PET-MAD-S 1.6 (machine-learned potential) run on LuHfZr2 (space group Cmmm) finished: shear modulus (VRH average) = 21.65 GPa, Young's modulus E in the Hill approximation = 58.87 GPa, Poisson's ratio (Voigt–Reuss–Hill average) = 0.359, longitudinal wave velocity of the polycrystalline aggregate = 3.271 km s⁻¹, polycrystalline transverse sound velocity = 1.532 km s⁻¹, θD from the mean sound velocity = 177.7 K
GGA-PBEsol run on BaSiP2O8 (space group C2/m) finished: shear modulus (VRH average) = 58.46 GPa, Young's modulus E in the Hill approximation = 142.8 GPa, Poisson's ratio (Voigt–Reuss–Hill average) = 0.221, longitudinal wave velocity of the polycrystalline aggregate = 6.427 km s⁻¹, polycrystalline transverse sound velocity = 3.845 km s⁻¹
PET-MAD-S 1.6 (machine-learned potential) run on In3 P1 Sb2 (space group I-4m2) finished: shear modulus (VRH average) = 23.28 GPa, Young's modulus E in the Hill approximation = 60.31 GPa, C11 = 85.32 GPa, C12 = 22.85 GPa, C13 = 39.09 GPa, C33 = 69.48 GPa
PET-MAD-S 1.6 (machine-learned potential) run on Pb1 Sr3 Te4 (space group Pmmm) finished: shear modulus (VRH average) = 21.87 GPa, Young's modulus E in the Hill approximation = 54.82 GPa, Poisson's ratio (Voigt–Reuss–Hill average) = 0.254, longitudinal wave velocity of the polycrystalline aggregate = 3.459 km s⁻¹, polycrystalline transverse sound velocity = 1.988 km s⁻¹, θD from the mean sound velocity = 197.6 K
GGA-PBEsol run on Ba1 K2 O2 (space group P-3m1) finished: shear modulus (VRH average) = 16.25 GPa, Young's modulus E in the Hill approximation = 40.52 GPa, C11 = 77.01 GPa, C12 = 30.90 GPa, C13 = 23.16 GPa
GGA-PBEsol run on Al2 As3 In1 (space group I-4m2) finished: shear modulus (VRH average) = 34.34 GPa, Young's modulus E in the Hill approximation = 87.88 GPa, C11 = 120.2 GPa, C12 = 29.16 GPa, C13 = 51.09 GPa
PET-OMat-S (machine-learned potential) run on Ni2 Pd2 V1 (space group C2/m) finished: shear modulus (VRH average) = 64.13 GPa, Young's modulus E in the Hill approximation = 172.2 GPa, Poisson's ratio (Voigt–Reuss–Hill average) = 0.343, longitudinal wave velocity of the polycrystalline aggregate = 5.248 km s⁻¹, polycrystalline transverse sound velocity = 2.568 km s⁻¹, θD from the mean sound velocity = 365.1 K
rVV10 run on ordered TiS0.5Se1.5 (space group P-3m1) finished: shear modulus (VRH average) = 24.32 GPa, Young's modulus E in the Hill approximation = 60.50 GPa, C11 = 115.5 GPa, C12 = 27.35 GPa, C13 = 15.72 GPa, C33 = 44.99 GPa
PET-MAD-S 1.6 (machine-learned potential) run on C1 N2 Ta2 Zr1 (space group I4mm) finished: shear modulus (VRH average) = 128.5 GPa, Young's modulus E in the Hill approximation = 327.8 GPa, C11 = 412.5 GPa, C12 = 242.7 GPa, C13 = 111.0 GPa, C33 = 446.7 GPa
PET-MAD-S 1.6 (machine-learned potential) run on Au1 Mg2 N1 (space group R3m) finished: shear modulus (VRH average) = 45.68 GPa, Young's modulus E in the Hill approximation = 117.0 GPa, C11 = 178.4 GPa, C12 = 54.89 GPa, C13 = 54.97 GPa, C33 = 124.2 GPa
GGA-PBEsol run on In3Ga2AlAs6 (space group Pmm2) finished: shear modulus (VRH average) = 32.63 GPa, Young's modulus E in the Hill approximation = 83.31 GPa, Poisson's ratio (Voigt–Reuss–Hill average) = 0.277, empirically estimated Vickers hardness = 4.927 GPa, longitudinal wave velocity of the polycrystalline aggregate = 4.488 km s⁻¹, polycrystalline transverse sound velocity = 2.494 km s⁻¹
PET-OMat-S+D3(BJ) (machine-learned potential) run on Ba1 Bi1 K1 (space group F-43m) finished: shear modulus (VRH average) = 6.13 GPa, Young's modulus E in the Hill approximation = 16.71 GPa, C11 = 31.17 GPa, C12 = 14.86 GPa, C44 = 5.06 GPa, Poisson's ratio (Voigt–Reuss–Hill average) = 0.363
MACE-MPA-0 (machine-learned potential) run on Cs2 H6 Ir1 K1 (space group Fm-3m) finished: shear modulus (VRH average) = 10.96 GPa, Young's modulus E in the Hill approximation = 28.88 GPa, C11 = 36.99 GPa, C12 = 21.13 GPa, C44 = 13.61 GPa, Poisson's ratio (Voigt–Reuss–Hill average) = 0.318
B3LYP run on Ca1 O8 Sn3 Sr1 (space group Cm) finished: shear modulus (VRH average) = 47.79 GPa, Young's modulus E in the Hill approximation = 125.2 GPa, frequency of the highest optical mode at Γ in the computed cell = 618.1 cm^-1, energy relative to the composition-weighted average of Ca2Sn3O8 and Sr2Sn3O8 in their C2/m forms = 5.561 meV per atom, Poisson's ratio (Voigt–Reuss–Hill average) = 0.310, longitudinal wave velocity of the polycrystalline aggregate = 5.729 km s⁻¹
MACE-MPA-0 (machine-learned potential) run on Hg1 S1 Se4 Zn4 (space group R3m) finished: shear modulus (VRH average) = 22.30 GPa, Young's modulus E in the Hill approximation = 58.79 GPa, C11 = 87.70 GPa, C12 = 35.67 GPa, C13 = 33.17 GPa, C33 = 107.1 GPa
GGA-PBEsol run on Pb2 Se3 Sn2 Te1 (space group Cm) finished: shear modulus (VRH average) = 28.49 GPa, Young's modulus E in the Hill approximation = 71.61 GPa, frequency of the highest optical mode at Γ in the computed cell = 134.5 cm^-1, Poisson's ratio (Voigt–Reuss–Hill average) = 0.257, longitudinal wave velocity of the polycrystalline aggregate = 3.430 km s⁻¹, polycrystalline transverse sound velocity = 1.962 km s⁻¹
PET-MAD-S 1.6 (machine-learned potential) run on N4 W1 Zn3 (space group I-42m) finished: shear modulus (VRH average) = 69.45 GPa, Young's modulus E in the Hill approximation = 181.5 GPa, C11 = 217.8 GPa, C12 = 125.0 GPa, C13 = 127.0 GPa, C33 = 213.2 GPa
GGA-PBEsol run on BeInAlSe4 (space group I-4) finished: shear modulus (VRH average) = 25.22 GPa, Young's modulus E in the Hill approximation = 63.64 GPa, C11 = 65.09 GPa, C12 = 30.65 GPa, C13 = 35.94 GPa, C33 = 66.21 GPa
PET-OMAD-S (machine-learned potential) run on Hg2 Mg1 S3 (space group P3m1) finished: shear modulus (VRH average) = 14.32 GPa, Young's modulus E in the Hill approximation = 39.69 GPa, C11 = 78.94 GPa, C12 = 53.18 GPa, C13 = 42.73 GPa, C33 = 85.79 GPa
MACE-MPA-0 (machine-learned potential) run on SrBi2ZrO6 (space group R-3) finished: shear modulus (VRH average) = 39.43 GPa, Young's modulus E in the Hill approximation = 100.7 GPa, C11 = 143.6 GPa, C12 = 74.36 GPa, C13 = 28.97 GPa, C33 = 133.1 GPa
SevenNet-l3i5 (machine-learned potential) run on Ni2 O4 Pb1 (space group Fd-3m) finished: shear modulus (VRH average) = 29.68 GPa, Young's modulus E in the Hill approximation = 83.25 GPa, C11 = 156.4 GPa, C12 = 134.9 GPa, C44 = 56.86 GPa, Poisson's ratio (Voigt–Reuss–Hill average) = 0.402
MACE-MPA-0 (machine-learned potential) run on Cd2 Hg1 Mg2 Se5 (space group Imm2) finished: shear modulus (VRH average) = 14.53 GPa, Young's modulus E in the Hill approximation = 38.90 GPa, Poisson's ratio (Voigt–Reuss–Hill average) = 0.339, longitudinal wave velocity of the polycrystalline aggregate = 3.467 km s⁻¹, polycrystalline transverse sound velocity = 1.712 km s⁻¹, θD from the mean sound velocity = 186.0 K
PET-MAD-S 1.6 (machine-learned potential) run on TaIr (space group P4/mmm) finished: shear modulus (VRH average) = 85.35 GPa, Young's modulus E in the Hill approximation = 226.5 GPa, C11 = 385.4 GPa, C12 = 140.5 GPa, C13 = 124.0 GPa, C33 = 414.7 GPa
PET-OMat-S (machine-learned potential) run on In3Ga2N5 (space group R3m) finished: shear modulus (VRH average) = 67.01 GPa, Young's modulus E in the Hill approximation = 172.0 GPa, C11 = 232.2 GPa, C12 = 82.66 GPa, C13 = 70.90 GPa, C33 = 277.8 GPa
GGA-PBEsol run on K4 Li1 Na3 S2 Se2 (space group Fmm2) finished: shear modulus (VRH average) = 13.28 GPa, Young's modulus E in the Hill approximation = 33.65 GPa, frequency of the highest optical mode at Γ in the computed cell = 303.6 cm^-1, energy relative to the composition-weighted average of K2Li2SSe and K2Na2SSe in their P4mm forms = 12.54 meV per atom, Poisson's ratio (Voigt–Reuss–Hill average) = 0.267, longitudinal wave velocity of the polycrystalline aggregate = 4.141 km s⁻¹
PET-OMat-S (machine-learned potential) run on Al1 As3 B3 P1 (space group Pm) finished: shear modulus (VRH average) = 76.06 GPa, Young's modulus E in the Hill approximation = 185.0 GPa, Poisson's ratio (Voigt–Reuss–Hill average) = 0.216, empirically estimated Vickers hardness = 11.48 GPa, longitudinal wave velocity of the polycrystalline aggregate = 7.087 km s⁻¹, polycrystalline transverse sound velocity = 4.263 km s⁻¹
GGA-PBEsol run on Cd1 Mg3 O2 S2 (space group C2) finished: shear modulus (VRH average) = 23.92 GPa, Young's modulus E in the Hill approximation = 65.33 GPa, Poisson's ratio (Voigt–Reuss–Hill average) = 0.366, longitudinal wave velocity of the polycrystalline aggregate = 5.761 km s⁻¹, polycrystalline transverse sound velocity = 2.649 km s⁻¹
r²SCAN run on MgMoN2 (space group P63/mmc), at 12 GPa finished: shear modulus (VRH average) = 230.3 GPa, Young's modulus E in the Hill approximation = 556.4 GPa, C11 = 654.5 GPa, C12 = 203.3 GPa, C13 = 130.0 GPa
PET-OMAD-S (machine-learned potential) run on Ba1 Bi1 Br1 Cd1 (space group R-3m) finished: shear modulus (VRH average) = 10.52 GPa, Young's modulus E in the Hill approximation = 28.27 GPa, C11 = 52.40 GPa, C12 = 22.63 GPa, C13 = 21.28 GPa, C33 = 38.22 GPa
r²SCAN run on monoclinic Ag2CO3, external pressure of 12 GPa finished: shear modulus (VRH average) = 27.92 GPa, Young's modulus E in the Hill approximation = 78.65 GPa, Poisson's ratio (Voigt–Reuss–Hill average) = 0.408, longitudinal wave velocity of the polycrystalline aggregate = 5.059 km s⁻¹, polycrystalline transverse sound velocity = 1.990 km s⁻¹
MACE-MPA-0 (machine-learned potential) run on Ag1 C2 Pd1 (space group R-3m) (remark: doubtful: it relaxed to a cell whose proportions differ from the given one's by over 8%) finished: shear modulus (VRH average) = 18.61 GPa, Young's modulus E in the Hill approximation = 52.41 GPa, C11 = 110.8 GPa, C12 = 62.93 GPa, C13 = 116.6 GPa, C33 = 218.9 GPa
SevenNet-l3i5 (machine-learned potential) run on InAl4SbP4 (space group Cm) finished: shear modulus (VRH average) = 34.24 GPa, Young's modulus E in the Hill approximation = 87.36 GPa, frequency of the highest optical mode at Γ in the computed cell = 404.9 cm^-1, energy relative to the composition-weighted average of InAl4Sb5 and InAl4P5 in their Cm forms = 33.27 meV per atom, Poisson's ratio (Voigt–Reuss–Hill average) = 0.276, empirically estimated Vickers hardness = 5.170 GPa